Calculations on MnIn2AlS6 (space group C2/c) with r²SCAN and PBEsol+U yield a static dielectric constant κ of 20.7.
Calculations on monoclinic Ba3B6O13H2 (space group Pc) with r²SCAN yield a static dielectric constant κ of 9.0.
With r²SCAN, we obtain for monoclinic InAgP2O7 (space group P2_1/c) a static dielectric constant κ of 8.9.
With r²SCAN and r²SCAN+rVV10, we obtain for triclinic GeTeSe (space group P1) a static dielectric constant κ of 17.0.
With r²SCAN, we obtain for trigonal V2Zn2BaO8 (space group P-3) a static dielectric constant κ of 8.4.
Calculations on ZnRh2Te4 (space group Fd-3m) with r²SCAN and r²SCAN+rVV10 yield a static dielectric constant κ of 18.9.
With r²SCAN and r²SCAN+rVV10, we obtain for orthorhombic CuCsS4 (space group P2_12_12_1) a static dielectric constant κ of 6.9.
With r²SCAN, we obtain for monoclinic K2MoO6Se (space group P2_1/c) a static dielectric constant κ of 8.4.